Computed values

We ran scalar-relativistic CCSD(T) on an isolated neutral Ba–Hg atom pair (zero of energy at infinitely separated atoms, lowest electronic state obtained) (remark: not checked against measurements) and found that its interaction energy ΔE_int at 3 Å is 0.591 eV, its interaction energy ΔE_int at 3.25 Å is 0.232 eV and its interaction energy ΔE_int at 3.5 Å is 0.064 eV.

When C_S point defect in suspended monolayer 1T-SnS2 is calculated with r²SCAN+rVV10 (remark: a lower bound, as the guest's own compounds aren't counted; not checked against measurements), the E_form (neutral), Sn-rich, C from graphite is 4.37 eV and the E_form (neutral), S-rich, C from graphite is 5.06 eV.

We ran r²SCAN+rVV10 on the reaction CH3* + H* → CH4(g) (recombinative desorption) at two top atoms that surface each other across a trough (Si-CH3 and Ge-H) on silicon (110) passivated with hydrogen except at the sites involved (periodic cell with a 1.25 nm² cross section) and found that its saddle-point distance R(C···H) of the bond formed in the reaction is 1.29 Å, its TS bond length of the scissile Si-C bond is 2.28 Å, its TS bond length of the scissile Ge-H bond is 1.97 Å and its lower bound on the imaginary frequency of the transition state is 846 1/cm.

When the gas-phase reaction LaCp2(iPr) → LaCp2 + iPr is calculated with CCSD(T)//PBE0-D3(BJ) (remark: not checked against measurements; a large T1 diagnostic), the bond-breaking enthalpy at 298 K is 248.3 kJ mol⁻¹.

When a free-standing [100] nanowire (d = 0.65 nm) of CoSi (cobalt silicide) (P213) (14 atoms/cell, cell formula Co7Si7, 300 K, I ∥ wire axis) is calculated with PBEsol on rescaled r²SCAN geometries (remark: not checked against measurements; partly reconstructed from the ideal cut), the conductance in the ballistic limit is 2.26 G₀, the area-specific ballistic conductance G_bal/A is 0.520 ×10¹⁵ S/m², the Sharvin conductance per unit area relative to the bulk value is 6.88, the σ/σ_bulk in the constant relaxation time approximation with τ = τ_bulk is 7.40 and the ratio of majority-spin to total ballistic conductance is 54 %.

We ran harmonic transition-state theory on RPBE//rev-vdW-DF2 on CH2NH(ads) → CHNH(ads) + H(ads) on the Ni(111) surface and found that its log10 of the forward rate constant in s⁻¹ at 200 °C is 10.6, its log10 of the forward rate constant in s⁻¹ at 300 °C is 11.0, its log10 of the forward rate constant in s⁻¹ at 400 °C is 11.4, its log10 kb (s⁻¹ per site, unit coverages) at 300 °C is 7.5 and its log10 of the fraction of gas-phase collisions with the surface that lead to reaction at 300 °C is -3.3.

When the gas-phase dissociation Ta(NtBu)(NEtMe)2 → Ta(NEtMe)2 + NtBu is calculated with B2GP-PLYP-D3(BJ)//ωB97X-D3(BJ) (remark: not checked against measurements), the D_0 is 6.14 eV.

When tetragonal Si3W5 (crystal structure from r2SCAN) is calculated with LAK + Boltzmann transport with a constant mean free path (remark: the same calculation in r2SCAN missed its lab check), the apparent carrier concentration from the magnitude of the mean Hall coefficient at 295 K is 1.90 ×10²² cm⁻³ and the 295 K Hall mobility per nm of MFP is 2.08 cm²/Vs.

When the N(CH3)3 adsorbate on Ru(0001) is calculated with r²SCAN+rVV10//rev-vdW-DF2 (remark: the same calculation in rev-vdW-DF2 missed its lab check), the ΔE_ads (negative for stable adsorption) is -1.56 eV and the reaction energy to form it from the gases CH4, NH3 and H2 is 1.40 eV.

We ran r²SCAN+rVV10//rev-vdW-DF2 on the reaction MoH2(EtCp)2* + O* → MoH2(cyclo[C(CH2CH2)CHCHCHCH])(EtCp)* + OH* on Mo(110) (remark: the same calculation in rev-vdW-DF2 missed its lab check) and found that its activation energy Ea (reference: reactants adsorbed separately) is 2.36 eV.

We ran DFT (r2SCAN) on heavily hafnium-doped β-Ga2O3 (C2/m) with dopants occupying 4.17% of the gallium sites (1.6×10²¹ atoms/cm³) (periodic array of neutral dopants, site beside 6 O, at the undoped r2SCAN lattice, site symmetry m) (remark: the same calculation in HSE06 missed its lab check) and found that its spin-orbit correction to the optical effective mass m*_opt in a rigid-band model of the pristine host at equal electron density is 0.0 %.

When the silicon nitride cluster model Si(NHSiH3)2(OH)-NHSiH3 in the second intermediate state of its Si–N bond-breaking reaction with aqueous OH⁻ (3 further explicit waters, etchant at 1 mol/L, associative path; at this point: adduct) is calculated with B3LYP-D4/C-PCM, the Si–N distance to the leaving group is 2.150 Å.

When N_O in amorphous In-Ga-Zn-O (In:Ga:Zn = 4:1:1) (O site coordinated by one Ga (2.00 Å), one Zn (2.07 Å) and two In (2.27, 2.30 Å) in the pristine host, Fermi level at CBM, relative to ½N2 and ½O2) is calculated with DD-PBE0 (remark: a learned potential made the glass; not checked against measurements, and a related check on crystals missed; one site in one model), the energy of formation for charge state +1 is 5.23 eV and the energy of formation for charge state -1 is 4.15 eV.

We ran rev-vdW-DF2 with HSE06 band edges on Ca_C in diamond (C) (each chemical potential set to the energy per atom of the pure element) (remark: not converged with the cell's size; not checked against measurements) and found that its E_form (EF at midgap) is 15.40 eV and its stable charge state q at midgap EF is -1 e.

We ran RPBE//r²SCAN+rVV10 on the reaction HfH3* + F* + SiH4(g) → HfH4* + SiH3F(g) at a top Hf atom (originally bonded to 5 F and 1 O) on a-HfO2 surface, F surface density 6.7 nm⁻² (lateral cell area of 1.19 nm²) (remark: not checked against measurements; one patch of a glass that a learned potential made; the surface is metastable, as it has a lower form) and found that its reaction energy of the ligand's uptake is 0.61 eV.

We ran harmonic transition-state theory on rev-vdW-DF2 on Al(CH3)3Cl(ads) → Al(CH3)3(ads) + Cl(ads) on the Rh(111) surface (remark: this method missed its lab check on barriers; an earlier saddle may be higher; the saddle is mainly another motion than the bond's breaking; further bonds break past the saddle) and found that its log10 kb (s⁻¹ per site, unit coverages) at 300 °C is -1.0.